First-principles data

Formula & Symmetry & System & Method & Remark & Result \\
\hline
a-In–Ga–Zn–O with cation ratio In:Ga:Zn = 4:2:3 & - & O atom (bonded to 2 In and 2 Zn at 1.93 to 2.24 Å), defect-free, quenched sample 2 & LAK on r²SCAN geometries & such values missed their lab check; a learned potential made the glass; the sign means little, as η is near 1 & quadrupole coupling C_Q of ¹⁷O -1.97 MHz \\
gaseous SeO(OH) & - & name: hydroxooxoselenium & CCSD(T)//ωB97X-D3(BJ) & not checked against measurements & vertical ionization energy 9.03 eV; adiabatic ionization energy 8.91 eV; vertical electron affinity 1.10 eV; adiabatic electron affinity 1.48 eV; anion vertical detachment energy 1.65 eV \\
initially unpassivated copper (111) surface with fluorine adsorbed to an areal density of 13.7 atoms/nm² & - & 0.66 nm² cell & r²SCAN+rVV10 & a rebuilt layer, which a real surface needn't reach; from a provisional projection & mean F-Cu ICOHP (added F bonded to 3 Cu) -1.25 eV; mean F-Cu bond order ICOBI (added F bonded to 3 Cu) 0.14 \\
gas-phase electron-impact dissociative ionization RuH2Cl2 + e⁻ → Cl⁺ + RuH2Cl + 2e⁻ & - & - & B2GP-PLYP-D3(BJ)//ωB97X-D3(BJ) & not checked against measurements; a species has a lower, rearranged form & thermochemical threshold energy at 0 K 16.66 eV \\
SiCl2I* -> SiClI* + Cl* on IrSi(011) with Si termination, in the b < a < c setting & - & - & r²SCAN+rVV10//rev-vdW-DF2 & the same calculation in rev-vdW-DF2 missed its lab check & activation barrier from the adsorbed reactant 0.07 eV \\
dissociation of CH3CHCHC* into CH2CHCHC* and H* on the Si-terminated TiSi(210) surface (lattice parameters b < c < a) & - & - & RPBE//rev-vdW-DF2 & not checked against measurements & reaction energy (each species adsorbed separately) 0.69 eV \\
gas-phase ion-pair formation e⁻ + BMe(NH2) → BMe⁺ + NH2⁻ + e⁻ & - & - & r²SCAN-D4//ωB97X-D3(BJ) & not checked against measurements & thermochemical threshold energy at 0 K 12.66 eV \\
columbium & Im-3m & one oxygen atom captured by a single vacancy, O next to 5 Nb & PBEsol on rescaled r²SCAN geometries & not checked against measurements & binding energy of interstitial O to the vacancy (positive if they attract, without zero-point energy) 0.85 eV; binding energy of interstitial O to the vacancy (positive if they attract, with zero-point energy from r2SCAN) 0.86 eV \\
Br–Tl pair (neutral atoms, isolated) & - & lowest electronic state found, relative to the separate atoms & scalar-relativistic r²SCAN & not checked against measurements & interaction energy (0.35 Å apart) 9702.2 eV; interaction energy (0.4 Å apart) 6703.5 eV; interaction energy (0.45 Å apart) 4730.0 eV; interaction energy (0.5 Å apart) 3367.5 eV; interaction energy (0.6 Å apart) 1808.7 eV; interaction energy (0.7 Å apart) 1052.7 eV \\
bare NiSi (010) substrate (Pnma axes, b < a, c) & - & surface Si atom (bonded to 4 Ni and Si, and to Cl of the adsorbate; level with the adsorbate-free surface's top heavy atom) beside intact adsorbed AlMe2Cl, coverage 0.89 per nm² & r²SCAN+rVV10 & the thin slab distorts; the surface is metastable, as it has a lower form; at best metastable, as a reacted form is lower & shortest bond length Si-Ni 2.32 Å; longest bond length Si-Ni 2.41 Å; bond length Si-Si 2.45 Å; bond length Si-Cl (to the adsorbate) 2.23 Å \\
amorphous SiO2 with 4.1×10¹⁴ OH/cm² & - & reaction [C2H3O2]* + HfI4 → I* + [C2H3O2]HfI3 at a full inhibitor layer of acetic acid (bound by AcOH + OH* → C2H3O2* + H2O; 3.4 per nm²), 1.45 nm² cell, gas at 10 Pa & transition-state theory on r²SCAN+rVV10 & not checked against measurements; one patch of a glass that a learned potential made; the slab has a lower form; with estimated vibrations & log10 of the net rate per site in s⁻¹, ignoring competing reactions (150 °C) -11.2; log10 of the net rate per site in s⁻¹, ignoring competing reactions (250 °C) -6.8; log10 of the net rate per site in s⁻¹, ignoring competing reactions (350 °C) -5.4 \\
Sr–Ir pair (neutral atoms, isolated) & - & lowest electronic state found, classical scattering by the repulsive part of the potential, by centre-of-mass energy & scalar-relativistic r²SCAN & not checked against measurements & momentum-transfer cross section (at 100 eV) 4.88 Å²; momentum-transfer cross section (at 300 eV) 3.27 Å²; momentum-transfer cross section (at 1000 eV) 1.91 Å²; momentum-transfer cross section (at 3000 eV) 1.05 Å² \\
Hf0.5Zr0.5O2:(Al,W) in the polar Pca2₁ phase, on 6.25% and 3.12% of cation sites respectively & - & stress-free, one quasi-random Zr15Hf14Al2WO64 cell, single domain, axis 1 the long one and 3 along the polarization as counted from fluorite & r²SCAN+rVV10 & not checked against measurements & elastic constant C44 86 GPa; elastic constant C55 76 GPa; elastic constant C66 117 GPa \\
a-Si3N4 slab terminated by NH2 (4.3 nm⁻²) and NH (4.3 nm⁻²) & - & reaction [C2H3O2]* + TiCl4 → Cl* + [C2H3O2]TiCl3 at a full inhibitor layer of acetic acid (bound by AcOH + NH2* → C2H3O2* + NH3; 4.3 per nm²), less one molecule per cell,, 1.16 nm² cell, gas at 10 Pa & transition-state theory on HSE06-D3(BJ)//r²SCAN+rVV10 & not checked against measurements; its edge-sharing tetrahedra may be unusually reactive; one patch of a glass that a learned potential made; the slab has a lower form; with estimated vibrations & log10 of the rate constant of the reaction from the adsorbed state in s⁻¹ (250 °C) -8.1 \\
Ta at the Mo(110)/TiN(111) coincidence interface with N-terminated TiN & - & one solute atom per 0.98 nm², matched at 14:13 surface cells, rotated by 0.8°, TiN strained by 0.2% and -2.7% & PBEsol & not checked against measurements; an idealized interface, with no sites tried inside the TiN & segregation energy from a substitutional site in bulk Mo (negative if bound) (most stable site) -0.54 eV \\
clean (111) surface of aluminum & - & F atom (in F5Mo; bonded to Mo, and to Al of the surface; one of 4 alike) of the adsorbed product of the step MoF6 → MoF5* + F*, coverage 0.91 per nm² & PBEsol ΔSCF on r²SCAN+rVV10 geometries & its lab check passed, but had no case like this; the product may have lower forms & core-level F 1s binding energy (from the Fermi level, calibrated to one measured line) 685.34 eV \\
diamond cubic Si & Fd-3m & Au on Si's site next to B on Si's site, charge +1, spin 1/2, about C3v symmetry, nucleus: B with 3 Si at 2.06 Å and 1 Au at 2.23 Å, part of the defect and with the most spin & r²SCAN on HSE06 geometries & sensitive to the k-mesh & quadrupole coupling eQVzz/h of ¹¹B 0.64 MHz; net spin on the atom (in its Voronoi cell) 0.265 electrons \\
multilayer WS2 (layers: 5, stacking: AbA CaC AcA CaC AbA) & - & sites lettered from the bottom, anions in capitals & r²SCAN+rVV10 & not checked against measurements & mean electrostatic potential at layer 2's atoms minus layer 1's (from the bottom) 60.5 mV; electron transfer upward from layer 1 to layer 2 -1.71 ×10¹² cm⁻²; mean electrostatic potential at layer 3's atoms minus layer 2's (from the bottom) 0.0 mV; electron transfer upward from layer 2 to layer 3 0.03 ×10¹² cm⁻²; mean electrostatic potential at layer 4's atoms minus layer 3's (from the bottom) 0.0 mV; electron transfer upward from layer 3 to layer 4 -0.03 ×10¹² cm⁻² \\
(111) face of bare gold & - & ordered monolayer of the thiol C18H38S (R-SH → RS* + ½ H2, R = octadecyl), 5.49 molecules per nm², 2 per cell & rev-vdW-DF2 & this kind of calculation missed its lab check; without the metal adatoms that real thiolates bind; such tilts were far too large; without the herringbone reconstruction & mean tilt of the tails from the surface normal 21 degrees \\
bare Ru(0001) & - & reaction RuCp2 → C10H9Ru* + H* (by C-H scission; RuCp2 = bis(cyclopentadienyl)ruthenium) at a full inhibitor layer of ethanol (bound by EtOH → C2H5O* + ½ H2; 5.7 per nm²), less one molecule per cell,, 1.57 nm² cell, gas at 10 Pa & transition-state theory on rev-vdW-DF2//r²SCAN+rVV10 & not checked against measurements; assumes that the H is carried off; from a constrained structure, not a true saddle; the inhibitors move aside, over an unknown barrier; the top may be a constrained point on the way into the layer; with estimated vibrations & log10 of the net rate per site in s⁻¹, ignoring competing reactions (150 °C) 0.2; log10 of the net rate per site in s⁻¹, ignoring competing reactions (250 °C) 0.0; log10 of the net rate per site in s⁻¹, ignoring competing reactions (350 °C) 0.0 \\
stack of SiO2 on Si0.5Ge0.5(001) strained to Si & - & interface 2 & HSE06 & one small model of the interface; the alloy is an ordered stand-in; this method missed its lab check & valence band offset (VBM of Si0.5Ge0.5 less that of amorphous SiO2) 4.67 eV; conduction band offset (CBM of amorphous SiO2 less that of Si0.5Ge0.5) 2.06 eV \\
alpha-aluminum(III) oxide & R-3c & vacancy on the O sublattice paired with Cl at the O position, in the lowest form on its migration path & r2SCAN & a rival form or path lies close; the pair may not be bound; not checked against measurements & lowest principal value of the elastic dipole (positive if it expands the crystal) (charge +3, Fermi level at the valence band top) 12.3 eV; middle principal value of the elastic dipole (positive if it expands the crystal) (charge +3, Fermi level at the valence band top) 18.8 eV; highest principal value of the elastic dipole (positive if it expands the crystal) (charge +3, Fermi level at the valence band top) 52.6 eV \\
dissociation of adsorbed NO into adsorbed N and O atoms on the Si-terminated (021) surface of C49-TiSi2 (lattice constants a < c < b) & - & - & optB88-vdW//rev-vdW-DF2 & the same calculation in rev-vdW-DF2 missed its lab check; the surface itself rearranges & activation barrier from the adsorbed reactant 0.03 eV \\
H atom elimination from RuH2 upon gas-phase electron capture to leave the RuH⁻ anion & - & - & PBE0-D3(BJ)//ωB97X-D3(BJ) & not checked against measurements & thermochemical threshold energy at 0 K 1.90 eV \\
wurtzite GaN with B on 8.33% of the cation sites & - & (0001) film at -1% biaxial strain, one quasi-random Ga44B4N48 cell & LDA & the same calculation in r2SCAN+rVV10 missed its lab check & optical permittivity perpendicular to c 5.55; optical permittivity along c 5.83 \\
[Pb(NH3)(OH)(H2O)2]⁺ in aqueous solution & - & distorted seesaw, singlet & B3LYP-D4/C-PCM with no outer waters & - & bond length from Pb to ammonia 2.476 Å; bond length from Pb to hydroxide 2.233 Å; shortest bond length from Pb to water 2.661 Å; longest bond length from Pb to water 2.668 Å \\
a-In–Ga–Zn–O with cation ratio In:Ga:Zn = 1:3:6 & - & O atom (neighbours Zn at 1.91 Å (which has 3 O), Zn at 1.95 Å (4 O), Zn at 1.98 Å (4 O), Zn at 2.02 Å (4 O); H at 2.30 Å; 2.3 Å from the defect) at interstitial H (charge 0; as H on metal; nearest metals Zn at 1.8 Å, Zn at 1.8 Å, Ga at 2.4 Å, Ga at 2.7 Å and Zn at 3.0 Å) & r2SCAN & a learned potential made the glass; the structure isn't a minimum in HSE06; this form is never the stable one in HSE06 & isotropic ¹⁷O hyperfine coupling -37.6 MHz; principal ¹⁷O hyperfine value (smallest in size) -9.4 MHz; principal ¹⁷O hyperfine value (middle in size) -10.0 MHz; principal ¹⁷O hyperfine value (largest in size) -93.3 MHz \\
gaseous Ir(EtCp)(CO)2 & - & name: dicarbonyl(ethylcyclopentadienyl)iridium & ωB97X-D3(BJ) & - & zero-point energy 4.336 eV \\
InGaZnO4 (amorphous) & - & In atom (bonded to 6 O; 2.95 Å from the defect) at an O vacancy holding one H (charge -1; as H on metal; the missing O was bonded to 2 In and 1 Ga; nearest metals Ga at 2.1 Å, Ga at 2.3 Å, In at 2.6 Å, In at 2.8 Å and In at 3.5 Å) & LAK on r²SCAN geometries & such values missed their lab check, which had only other elements; a learned potential made the glass; it may ionize in a larger cell; metals trap two of the electrons, and in HSE06 such forms are almost never as stable as charge +1 & quadrupole coupling C_Q of ¹¹⁵In 171 MHz \\
amorphous Ga-Zn oxide (Ga:Zn = 1:5) & - & Zn atom (bonded to 4 O; 3.81 Å from the defect) at an O vacancy holding one H (charge +1; as H on metal; the missing O was bonded to 4 Zn; nearest metals Zn at 1.7 Å, Zn at 2.1 Å, Zn at 2.8 Å, Zn at 3.2 Å and Zn at 3.6 Å) & LAK on r²SCAN geometries & such values missed their lab check; a learned potential made the glass; includes a lasting rearrangement of the glass; the sign means little, as η is near 1 & quadrupole coupling C_Q of ⁶⁷Zn -10.5 MHz \\
gas-phase dissociation IrCp(CO)(SMe2)⁺ → Ir(CO)(SMe2)⁺ + Cp & - & - & ωB97M-V//ωB97X-D3(BJ) & not checked against measurements; a ground state's spin is unsure & dissociation energy at 0 K 4.70 eV \\
Ti(NH2)I4* → Ti(NH)I4* + H* on N/Ti-terminated TiN(100) & - & - & harmonic transition-state theory on rev-vdW-DF2 & this method missed its lab check on barriers & log10 of the forward rate constant in s⁻¹ (200 °C) 1.5; log10 of the forward rate constant in s⁻¹ (300 °C) 3.5; log10 of the forward rate constant in s⁻¹ (400 °C) 4.9; log10 of the backward rate constant in s⁻¹ (300 °C, per site at unit coverages) 8.4 \\